Q: What does PBEsol on HSE06 geometries give for a Sc atom occupying a Zr lattice site neighboring a Ge atom occupying a Zr lattice site (Sc_{Zr}–Ge_{Zr}) in monoclinic zirconium dioxide (P21/c) (charge 0, spin 1/2, about C1 symmetry, nucleus: Zr with 7 O at 2.04 to 2.29 Å, 6.73 Å from the atom with the most spin) (remark: a lower, rearranged state exists; the isotropic part is numerically unsure by about 3 MHz; the isotropic part lacks core polarization)?
A: The isotropic ⁹¹Zr hyperfine coupling a is -1.61 MHz.